According to r2SCAN+rVV10 shifted to the HSE06 gap, CuIP$_{4}$Se$_{3}$ (Cmce) has a refractive index for 589 nm light polarised parallel to the a-axis of 2.83, a b-axis refractive index at 589 nm of 3.25 and a c-axis refractive index at 589 nm of 2.82.
According to r2SCAN+rVV10 shifted to the HSE06 gap, Ca$_{2}$Se$_{3}$Sr (Immm) has a refractive index for 589 nm light polarised parallel to the a-axis of 2.33, a b-axis refractive index at 589 nm of 2.32 and a c-axis refractive index at 589 nm of 2.33.
According to r2SCAN+rVV10 shifted to the HSE06 gap, N$_{2}$Sr$_{4}$Te (Cmcm) has a refractive index for 589 nm light polarised parallel to the a-axis of 2.59, a b-axis refractive index at 589 nm of 2.86 and a c-axis refractive index at 589 nm of 3.05.
According to r2SCAN shifted to the HSE06 gap + spin-orbit coupling, BiCl$_{4}$Ga (C2/c) has a refractive index at 589 nm at 17° to the c axis of 2.16, a refractive index at 589 nm for light polarized at 10° to a of 2.28 and a b-axis refractive index at 589 nm of 2.38.
At the r2SCAN shifted to the HSE06 gap level, Ca$_{2}$O$_{4}$Ti (Pnma) shows a refractive index for 589 nm light polarised parallel to the a-axis of 1.82, a b-axis refractive index at 589 nm of 1.85 and a c-axis refractive index at 589 nm of 1.88.
At the r2SCAN+rVV10 shifted to the HSE06 gap level, C$_{18}$H$_{18}$Br$_{2}$N$_{2}$ (P2$_{1}$/c) shows a b-axis refractive index at 589 nm of 1.64, a refractive index at 589 nm at 17° to the c axis of 1.75 and a refractive index at 589 nm for light polarized at 26° to a of 2.14.
At the r2SCAN+U shifted to the HSE06 gap level, Cr$_{2}$NpO$_{8}$Pa (C2) shows a b-axis refractive index at 589 nm of 2.25, a refractive index at 589 nm at 22° to the c axis of 2.28 and a refractive index at 589 nm for light polarized at 16° to a of 2.54.
According to r2SCAN shifted to the HSE06 gap, LaLiOSe (P4/nmm) has an ordinary refractive index at 589 nm of 2.36 and a c-axis refractive index at 589 nm of 2.29.
At the r2SCAN+U shifted to the HSE06 gap level, Fe$_{3}$NiO$_{24}$P$_{6}$Sb$_{2}$ (R3) shows an ordinary refractive index at 589 nm of 2.03 and a c-axis refractive index at 589 nm of 2.23.
According to r2SCAN shifted to the HSE06 gap + spin-orbit coupling, CsK2Au3Bi2 (R-3m) has an ordinary refractive index at 589 nm of 4.26 and a c-axis refractive index at 589 nm of 3.98.
At the r2SCAN+rVV10 shifted to the HSE06 gap level, Ac2SnAt2 (R-3m) shows an ordinary refractive index at 589 nm of 2.77 and a c-axis refractive index at 589 nm of 3.31.
At the r2SCAN shifted to the HSE06 gap level, SrTiF$_{6}$·2H$_{2}$O (P2$_{1}$/c) shows an index of refraction for 589 nm light polarized perpendicular to the bc-plane of 1.51, a b-axis refractive index at 589 nm of 1.51 and a c-axis refractive index at 589 nm of 1.53.
At the r2SCAN+U+rVV10 shifted to the HSE06 gap level, Cl$_{6}$Mn$_{2}$Zn (C2/c) shows a refractive index at 589 nm at 15° to the c axis of 1.85, a b-axis refractive index at 589 nm of 1.86 and a refractive index at 589 nm for light polarized at 13° to a of 1.86.
At the r2SCAN+rVV10 shifted to the HSE06 gap level, I$_{4}$K$_{2}$O$_{2}$U (C2/m) shows a refractive index at 589 nm at 44° to the c axis of 1.86, a refractive index at 589 nm for light polarized at 45° to a of 2.10 and a b-axis refractive index at 589 nm of 2.17.
At the r2SCAN shifted to the HSE06 gap level, Li$_{2}$Se$_{2}$Sr (P$\bar{3}$m1) shows an ordinary refractive index at 589 nm of 2.21 and a c-axis refractive index at 589 nm of 2.22.
At the r2SCAN+rVV10 shifted to the HSE06 gap level, monoclinic BaCl4LiRb (P21/m) shows a b-axis refractive index at 589 nm of 1.69, an index of refraction for 589 nm light polarized perpendicular to the bc-plane of 1.69 and a c-axis refractive index at 589 nm of 1.71.
At the r2SCAN shifted to the HSE06 gap level, H$_{3}$O$_{8}$P$_{2}$Rb$_{3}$ (C2/m) shows a b-axis refractive index at 589 nm of 1.53, a refractive index at 589 nm for light polarized at 34° to a of 1.54 and a refractive index at 589 nm at 16° to the c axis of 1.58.
According to r2SCAN+rVV10 shifted to the HSE06 gap, AtCl$_{3}$Cs$_{4}$ (Cmmm) has a refractive index for 589 nm light polarised parallel to the a-axis of 1.68, a b-axis refractive index at 589 nm of 1.67 and a c-axis refractive index at 589 nm of 1.67.
According to r2SCAN shifted to the HSE06 gap, ZnAs2 (P21/c) has a c-axis refractive index at 589 nm of 3.46, a b-axis refractive index at 589 nm of 3.86 and an index of refraction for 589 nm light polarized perpendicular to the bc-plane of 3.88.
According to r2SCAN shifted to the HSE06 gap, O$_{6}$PdSr$_{2}$U (C2/m) has a refractive index at 589 nm for light polarized at 14° to a of 2.10, a b-axis refractive index at 589 nm of 2.27 and a refractive index at 589 nm at 10° to the c axis of 2.27.
At the r2SCAN shifted to the HSE06 gap level, KNaCmF$_{6}$ (P$\bar{3}$) shows an ordinary refractive index at 589 nm of 2.13 and a c-axis refractive index at 589 nm of 1.89.
At the r2SCAN+rVV10 shifted to the HSE06 gap level, C$_{5}$H$_{5}$ClCuN$_{3}$O$_{2}$ (P2$_{1}$/c) shows a refractive index at 589 nm for light polarized at 26° to a of 1.73, a refractive index at 589 nm at 24° to the c axis of 2.19 and a b-axis refractive index at 589 nm of 2.36.
According to r2SCAN+rVV10 shifted to the HSE06 gap, Rb2CaNpTe4 (P2/m) has a refractive index at 589 nm at 50° to the c axis of 2.44, a b-axis refractive index at 589 nm of 2.76 and a refractive index at 589 nm for light polarized at 33° to a of 2.98.
At the r2SCAN shifted to the HSE06 gap + spin-orbit coupling level, Bi$_{2}$Cs$_{3}$Sc (Ibam) shows a refractive index for 589 nm light polarised parallel to the a-axis of 3.00, a b-axis refractive index at 589 nm of 2.78 and a c-axis refractive index at 589 nm of 2.82.